First-principles data

According to PBEsol on rescaled r2SCAN geometries (VASP), interstitial C at the coherent twin boundary on (111) in Ag (space group Fm-3m) (relative to its lowest site in the bulk) (remark: not checked against measurements) has a site energy (1.2 Å from the fault's middle, beside 6 Ag) of -0.105 eV.